Task: estimate the r2SCAN + T-matrix and Boltzmann transport result for the As_In defect in zinc-blende InP [F-43m, No. 216] (charge-neutral) (remark: this method missed its lab check).
Answer: defect concentration at which κ_latt(300 K) is 10% below its defect-free value 5.1e+17 cm⁻³ and defect concentration at which κ_latt(300 K) is 50% below its defect-free value 1.4e+19 cm⁻³

Task: estimate the rev-vdW-DF2 result for substitutional defect (CH)_Se in an unsupported 2H-MoSe₂ monolayer (remark: a carrier spreads over the cell; such values missed their lab check).
Answer: transition level ε(0/-1) measured from the VBM 0.39 eV, transition level ε(0/-1) measured down from the CBM 1.10 eV and ε(0/-1) vs. vacuum -5.14 eV

Task: estimate the PBEsol on HSE06 geometries result for a nearest-neighbor V_Ga–O_N pair in wurtzite GaN (charge +1, spin 3/2, about Cs symmetry, nucleus: Ga with 4 N at 1.93 to 1.94 Å, 1.94 Å from the atom with the most spin, mean of 2 alike) (remark: a state with opposed spins is lower; the ground state is unsure).
Answer: CQ(⁶⁹Ga) 7.29 MHz and Voronoi spin population of the atom 0.001 electrons

Task: estimate the ωB97M-V//ωB97X-D3(BJ) result for the gas-phase dissociation PtCl(CO)⁺ → PtCl + CO⁺ (remark: not checked against measurements).
Answer: reaction energy for dissociation at 0 K 6.75 eV

Q: What does r2SCAN+rVV10 on r2SCAN geometries give for one Ca interstitial in FSG (SiOF) with 7% F (for q = 0, averaged over cells with only the lowest-energy site of each counted) (remark: not checked against measurements; the glass is a bond-switching model)?
A: The heat of solution relative to bulk Ca is -0.68 eV and the formation energy with μ_Ca set to the energy of an isolated Ca atom is -2.91 eV.

Task: estimate the rev-vdW-DF2 result for Rh on Pd's site in free-standing monolayer PdS2 (pentagonal).
Answer: ground-state charge for electron chemical potential at midgap 0.00 e

Task: estimate the r2SCAN+rVV10 result for the reaction SiHCl(g) → SiHCl* (addition to dangling bonds; the Si atom bridges the two sites) at the two atoms of one dimer (bare Ge and bare Ge) on chlorine-passivated (2×1) reconstruction of the silicon (001) surface, outside the reaction site (in-plane supercell area 2.36 nm²).
Answer: change in the product's energy relative to the separated reactants on including ZPE 0.11 eV

Q: What does r2SCAN+rVV10 give for a metal-ferroelectric-metal stack of (001)-oriented P4mm PbZr₀.₅Ti₀.₅O₃ and Pt(001) electrodes at zero bias (17 cation planes thick, ending in (Zr,Ti)O2, ordered alloy, fcc Pt strained to fit the film, abrupt single-domain model) (remark: not checked against measurements)?
A: The out-of-plane zero-field polarization of the structure at the film center is 82.4 μC/cm2, the mid-film electric displacement is 81.7 μC/cm2, the strain normal to the interface at the film's mid-thickness, taking bulk with the same in-plane lattice as zero is -0.2 % and the mean out-of-plane polar cation–anion displacement δz in the bulk crystal is 0.42 Å.

Q: What does transition-state theory on ωB97M-V//r2SCAN+rVV10 give for HfCl4 adsorbed on a full inhibitor layer of bis(dimethylamino)dimethylsilane (bound by SiMe2(NMe2)2 + H* → SiC4H12N* + C2H7N; 2.1 per nm²), less one molecule per cell, on non-crystalline SiO₂ with 4.1 surface OH groups per square nanometer (A = 1.45 nm², P = 10 Pa) (remark: not checked against measurements; one patch of a glass that a learned potential made; the reference layer relaxed to a lower form; the slab has a lower form; with estimated vibrations)?
A: The log10 of the equilibrium fractional coverage by the intact molecule at 250 °C, ignoring reactions is -0.5.

Task: estimate the r²SCAN result for an O atom (bonded to 1 In, 1 Ga and 1 Zn; 1.78 Å from the defect) at interstitial H (charge -1; as a hydroxyl; nearest metals Zn at 2.4 Å, Ga at 2.7 Å, In at 2.8 Å, In at 2.9 Å and Zn at 3.3 Å) in amorphous InGaZnO₄ (a-InGaZnO₄) (remark: not checked against measurements; a learned potential made the glass; metals trap two of the electrons, and in HSE06 such forms are almost never as stable as charge +1; includes a lasting rearrangement of the glass; without the cell's charged background, about 0.2 eV higher per unit of positive charge; with the core hole its sign may differ).
Answer: initial-state ΔBE(O 1s) vs. the O mean in the defect-free film 0.00 eV and change in the atom's initial-state O 1s binding energy on introducing the defect 0.03 eV

Task: estimate the r²SCAN result for the (111) surface of TiC [Fm-3m] (17.5 Å slab, with a stepped cut in a cell of 6.12 × 6.12 Å at 60°, for the Ti atom 1.40 Å below the outermost atom) (remark: r2SCAN probably overstates the clean faces' magnetism).
Answer: q_Bader 1.58 e, nearest Ti–C separation 2.045 Å and site-resolved magnetic moment 0.10 μB

Task: estimate the HSE06 on r2SCAN+rVV10 geometries result for P42/nmc tetragonal ZrO₂, Sr on 3.12% of cation sites, compensating O vacancies on 1.56% of O sites (stress-free, Zr₃₁SrO₆₃ SQS supercell, one configuration) (remark: not checked against measurements).
Answer: calculated VBM–CBM gap (counting any defect levels) 5.50 eV